Simulation summary

compound & case & functional & remark & result \\
\hline
Ta at the coincidence interface of Ir(111) with Ti-terminated TiN(111) & one solute atom per 1.02 nm², matched at 16:13 surface cells, rotated by 13.9°, TiN strained by 0.8% and 0.8% & RPBE & not checked against measurements; an idealized interface, with no sites tried inside the TiN & solute binding energy at the most stable site relative to a substitutional site in bulk Ir, negative if bound 0.15 eV \\
chlorine at the Σ9 (221)[1-10] symmetric tilt grain boundary in fcc iridium & one impurity atom per 0.89 nm² & DFT-PBEsol & the same calculation in r2SCAN missed its lab check & solute binding energy at the most stable site relative to a substitutional site in bulk Ir, negative if bound -1.79 eV \\
interfacial F in the Ir(111)/SiO2(0001) coincidence interface (crystalline SiO2, α-quartz structure, O-terminated) & energetically preferred interstitial site, solute coverage of one atom per 0.83 nm², surface unit cells matched 13:4, relative rotation 13.9°, -0.4% and -0.4% strain on SiO2 & DFT (r2SCAN) & not checked against measurements; an idealized interface, with no sites tried inside the SiO2; the partner has distorted; an atom of the other material was displaced & dopant or impurity segregation energy, bulk Ir substitutional site as zero (negative if trapped) -4.04 eV \\